DFT results

KHClI in Pm, monoclinic, at 2 gigapascals / r²SCAN (remark: without LO-TO splitting) / top zone-centre optical mode 1295 cm^-1